According to r2SCAN, Pt$_{4}$S$_{3}$Se (P$\bar{4}$m2, No. 115) has a Frohlich mass (hole) of 1.2 m_e and a Fröhlich effective mass for electrons of 0.97 m_e.